DFT results

Crystal & Symmetry & Case & Method & Remark & Result \\
\hline
half-Heusler BiRhTi & - & - & HLE17 & - & directional harmonic mean hole mass ⟨1/m$_h$*⟩⁻¹ 0.758 m_0 \\
GaAl3Sb3As & Pm & - & HLE17 & - & directional harmonic mean hole mass ⟨1/m$_h$*⟩⁻¹ 0.159 m_0 \\
Ga2BAlN3P & Pm & - & PBEsol+D3(BJ) & - & directional harmonic mean hole mass ⟨1/m$_h$*⟩⁻¹ 0.425 m_0 \\
calcium zirconium titanium oxide Ca$_2$ZrTiO$_6$ & #12 & - & LDA & doubtful & directional harmonic mean hole mass ⟨1/m$_h$*⟩⁻¹ 2.155 m_0 \\
sodium indium chloride Na$_2$In$_3$Cl$_5$ & #12 & - & GGA-PBEsol & - & directional harmonic mean hole mass ⟨1/m$_h$*⟩⁻¹ 0.728 m_0; Voigt–Reuss–Hill shear modulus 6.43 GPa; Young's modulus (Voigt–Reuss–Hill average) 17.21 GPa; highest Γ-point phonon frequency of the simulation cell 192.7 cm^-1; Poisson's ratio from the Hill-averaged bulk and shear moduli 0.338; polycrystalline longitudinal sound velocity 2.727 km/s \\
sodium lithium nitride NaLi$_2$N$_9$ & #12 & - & r2SCAN+D3(BJ) & - & directional harmonic mean hole mass ⟨1/m$_h$*⟩⁻¹ 2.019 m_0; highest Γ-point phonon frequency of the simulation cell 2214 cm^-1; ΔE$_{mix}$ vs. C2/m LiN$_3$ and C2/m NaN$_3$ 8.817 meV per atom \\
AlGa$_2$P$_2$Sb & #8 & - & r²SCAN & doubtful & directional harmonic mean hole mass ⟨1/m$_h$*⟩⁻¹ 0.214 m_0 \\
MgSeSrTe & #160 & - & r²SCAN & - & directional harmonic mean hole mass ⟨1/m$_h$*⟩⁻¹ 0.466 m_0 \\
CsH$_2$I & #59 & - & mBEEF & doubtful & directional harmonic mean hole mass ⟨1/m$_h$*⟩⁻¹ 2.389 m_0 \\
triclinic GaAsS3Se & P1 & - & r²SCAN & - & directional harmonic mean hole mass ⟨1/m$_h$*⟩⁻¹ 0.946 m_0 \\
NaMgZnBO3Br2 & R3 & - & r²SCAN & - & directional harmonic mean hole mass ⟨1/m$_h$*⟩⁻¹ 2.914 m_0 \\
cadmium indium gallium oxide Cd$_2$In$_3$GaO$_8$ & #166 & - & r2SCAN+D4 & doubtful & directional harmonic mean hole mass ⟨1/m$_h$*⟩⁻¹ 1.549 m_0 \\
francium copper sulfide FrCu$_3$S$_2$ & #164 & - & r2SCAN+SOC & - & directional harmonic mean hole mass ⟨1/m$_h$*⟩⁻¹ 0.743 m_0 \\
GeSbSe$_3$ & #148 & - & r2SCAN+D3(BJ) & - & directional harmonic mean hole mass ⟨1/m$_h$*⟩⁻¹ 0.391 m_0; Voigt–Reuss–Hill shear modulus 15.47 GPa; Young's modulus (Voigt–Reuss–Hill average) 39.32 GPa; elastic stiffness c11 79.19 GPa; elastic stiffness c12 28.44 GPa \\
Cl$_2$HgSb$_2$Se$_2$ & #12 & - & PBEsol+D3 & doubtful & directional harmonic mean hole mass ⟨1/m$_h$*⟩⁻¹ 2.224 m_0 \\
Br$_2$Se$_2$Zr & #12 & - & LDA & - & directional harmonic mean hole mass ⟨1/m$_h$*⟩⁻¹ 1.931 m_0 \\
MgPb4S4Se & C2/m & - & LDA & - & directional harmonic mean hole mass ⟨1/m$_h$*⟩⁻¹ 0.165 m_0 \\
potassium sodium vanadium selenide KNa$_2$VSe$_4$ & #121 & - & WC & - & directional harmonic mean hole mass ⟨1/m$_h$*⟩⁻¹ 0.881 m_0 \\
BrMgSbSe$_2$ & #12 & - & GGA-PBEsol & doubtful & directional harmonic mean hole mass ⟨1/m$_h$*⟩⁻¹ 1.183 m_0 \\
ZnIn3PTe4 & P1 & - & GGA-PBEsol & - & directional harmonic mean hole mass ⟨1/m$_h$*⟩⁻¹ 0.175 m_0 \\
YInCO & P63mc & - & GGA-PBEsol & - & directional harmonic mean hole mass ⟨1/m$_h$*⟩⁻¹ 0.505 m_0; Voigt–Reuss–Hill shear modulus 70.98 GPa; Young's modulus (Voigt–Reuss–Hill average) 181.3 GPa; elastic stiffness c11 258.7 GPa; elastic stiffness c12 75.07 GPa \\
silver aluminum gallium oxide Ag$_2$AlGaO$_4$ & #164 & m/n superlattice, m = 1, n = 1 & TASK & doubtful & directional harmonic mean hole mass ⟨1/m$_h$*⟩⁻¹ 2.265 m_0 \\
Ca3S2Se & P-3m1 & - & AM05 & - & directional harmonic mean hole mass ⟨1/m$_h$*⟩⁻¹ 0.478 m_0 \\
Zr4Rh4BiSb3 & P-43m & - & LDA & - & directional harmonic mean hole mass ⟨1/m$_h$*⟩⁻¹ 0.422 m_0; ΔE$_{mix}$ vs. F$\bar{4}$3m ZrRhSb and F$\bar{4}$3m ZrRhBi 1.743 meV per atom \\
Rb2SeCl4Br2 & I4/mmm & - & GGA-PBEsol & - & directional harmonic mean hole mass ⟨1/m$_h$*⟩⁻¹ 1.516 m_0; Voigt–Reuss–Hill shear modulus 7.35 GPa; Young's modulus (Voigt–Reuss–Hill average) 18.62 GPa; elastic stiffness c11 23.47 GPa; elastic stiffness c12 6.45 GPa; elastic stiffness c13 10.00 GPa \\
As$_2$OS$_2$ & #1 & - & r2SCAN+D4 & - & directional harmonic mean hole mass ⟨1/m$_h$*⟩⁻¹ 0.515 m_0 \\
Rb2ThPbSeS3 & Pm & - & r²SCAN & doubtful & directional harmonic mean hole mass ⟨1/m$_h$*⟩⁻¹ 0.652 m_0 \\
Sr2TiZrO6 & C2/m & - & r²SCAN & doubtful & directional harmonic mean hole mass ⟨1/m$_h$*⟩⁻¹ 1.946 m_0 \\
B$_5$N$_4$Sb & #82 & - & GFN1-xTB (tight binding) & - & directional harmonic mean hole mass ⟨1/m$_h$*⟩⁻¹ 0.875 m_0; Voigt–Reuss–Hill shear modulus 164.6 GPa; Young's modulus (Voigt–Reuss–Hill average) 401.8 GPa; elastic stiffness c11 476.6 GPa; elastic stiffness c12 65.10 GPa \\
LaScO$_3$ (lanthanum scandium oxide) & #187 & - & r²SCAN & - & directional harmonic mean hole mass ⟨1/m$_h$*⟩⁻¹ 1.550 m_0 \\
Sr2GeTe2F2 & P-4m2 & - & PBEsol+SOC & - & directional harmonic mean hole mass ⟨1/m$_h$*⟩⁻¹ 0.522 m_0 \\
potassium thorium antimonide K$_2$ThSb$_2$ & #164 & - & r²SCAN & - & directional harmonic mean hole mass ⟨1/m$_h$*⟩⁻¹ 0.487 m_0 \\